gaseous SiF2(NH2)2, name: diaminodifluorosilane by binary-encounter-Bethe (BEB) theory on Hartree-Fock orbitals with an ωB97M-V threshold (remark: not checked against measurements) → peak total electron-impact ionization cross section 8.97 Å², electron energy at the peak of the ionization cross section 94 eV
gaseous TiF(OH)3, name: fluorotrihydroxotitanium by binary-encounter-Bethe (BEB) theory on Hartree-Fock orbitals with an ωB97M-V threshold (remark: not checked against measurements; Hartree-Fock's electronic state may differ from DFT's) → peak total electron-impact ionization cross section 8.91 Å², electron energy at the peak of the ionization cross section 104 eV